Crystal; Symmetry; System; Functional; Net magnetic moment [μB/atom]
Co3Fe3Ni; I4mm; +2.4% biaxial strain in the (110) plane, other dimensions held; PBEsol; 1.9
B4CoFeNi6; Amm2; -; optB88-vdW; 0.2